Simulation summary

compound & symmetry & method & result \\
\hline
tetragonal Ag$_{2}$CaSr$_{2}$ & P4/mbm & r2SCAN & magnitude of the Ca quadrupole coupling constant 0.912 MHz; highest nuclear quadrupole resonance frequency of calcium 0.195 MHz; electric field gradient (EFG) V$_{zz}$ at silver nuclei 3.75 ×10²¹ V/m²; Ag-site field-gradient asymmetry parameter 0.80 \\
tetragonal GdSmLi$_{2}$F$_{8}$ & I$\bar{4}$ & r2SCAN & nearest-neighbour bond length d(Li–F) 1.89 Å; nearest-neighbour bond length d(Gd–F) 2.29 Å; nearest-neighbour bond length d(Sm–F) 2.31 Å \\